MoAlSi (space group P3212) by r2SCAN meta-GGA -> formation energy per atom -0.41 eV/atom